Simulation summary

Within MEAM (force field), Co2Ni (I4/mmm) is found to have a bulk modulus B_0 of 200 GPa.